Within LDA, the RbKC2 (010) surface (Pnma) (8.6 Å thick layer) is found to have an E_vac − E_VBM of 3.8 eV.

Within PBEsol, the NaH3ZnO3 (100) surface (P42bc) (10.7 Å thick layer) is found to have an E_vac − E_VBM of 5.5 eV.

the Ba2SbSnP (100) surface (P21/m) (22.1 Å thick layer) was studied in N12-SX, where its E_vac − E_VBM equals 2.8 eV.

A sheet of WTe2 (P-6m2) (3 layers) was studied in LDA+SOC, where its E_vac − E_VBM equals 4.7 eV.

the RbGeO6I (11-20) surface (P312) (5.1 Å thick layer) was studied in r2SCAN, where its E_vac − E_VBM equals 6.1 eV.

A freestanding sheet of WMoS4 (Cmm2) (1L) was studied in LDA, where its E_vac − E_VBM equals 6.1 eV.

the PbSn2SSe2 (110) surface (I4/mmm) (5.9 Å thick layer) was studied in LDA, where its E_vac − E_VBM equals 4.4 eV.

A freestanding sheet of Hf2S2TeSe was studied in rev-vdW-DF2, where its E_vac − E_VBM equals 5.6 eV.

the Pb5CdSe6 (010) surface (C2/m) (19.1 Å thick layer) was studied in PBEsol, where its E_vac − E_VBM equals 4.6 eV.

the lanthanum diarsenide (001) surface (P21/c) (20.3 Å thick layer) was studied in BLYP, where its E_vac − E_VBM equals 3.3 eV.

The (100) surface of SrAu2SnS4 (I222) (6.5 Å film) was studied in r2SCAN, where its E_vac − E_VBM equals 6.0 eV.

Within vdW-DF-cx, the BeCdSe2 (110) surface (I-42d) (8.0 Å thick layer) is found to have an E_vac − E_VBM of 6.0 eV.